Calculated properties

* Fe(CO)3⁻ formation by electron attachment to gas-phase FeI(CO)3 with loss of a neutral iodine atom: r2SCAN-D4//ωB97X-D3(BJ) (remark: not checked against measurements; a ground state's spin is unsure) thermodynamic energy threshold E_thr at 0 K 0.53 eV
* F⁺ fragment ion production via e⁻ + CH3F → CH3 + F⁺ + 2e⁻ in the gas phase: ωB97M-V//ωB97X-D3(BJ) thermodynamic energy threshold E_thr at 0 K 22.15 eV
* gas-phase dissociative electron attachment e⁻ + InH2(OiPr) → InH2⁻ + OiPr: B2GP-PLYP-D3(BJ)//ωB97X-D3(BJ) (remark: not checked against measurements) thermodynamic energy threshold E_thr at 0 K 2.16 eV
* dissociative electron capture by gaseous BH(NH2)2 to form the BH(NH2)⁻ anion and neutral NH2: ωB97M-V//ωB97X-D3(BJ) (remark: not checked against measurements) thermodynamic energy threshold E_thr at 0 K 5.69 eV
* dipolar dissociation (DD) channel e⁻ + CH2SH → H⁻ + [HSCH]⁺ + e⁻ (gas phase), parent molecule: sulfanylmethyl radical: B2GP-PLYP-D3(BJ)//ωB97X-D3(BJ) (remark: not checked against measurements) thermodynamic energy threshold E_thr at 0 K 11.81 eV
* gas-phase ion-pair formation e⁻ + BeMe → Be⁺ + CH3⁻ + e⁻: B2GP-PLYP-D3(BJ)//ωB97X-D3(BJ) (remark: not checked against measurements) thermodynamic energy threshold E_thr at 0 K 11.25 eV
* dissociative electron attachment to gas-phase Si(NCO)3 forming NCO⁻ and Si(NCO)2: CCSD(T)//ωB97X-D3(BJ) (remark: not checked against measurements) thermodynamic energy threshold E_thr at 0 K -0.35 eV
* the gas-phase ion-pair formation e⁻ + AlMe(OEt) → AlMe⁺ + OEt⁻ + e⁻: B2GP-PLYP-D3(BJ)//ωB97X-D3(BJ) (remark: not checked against measurements) thermodynamic energy threshold E_thr at 0 K 9.48 eV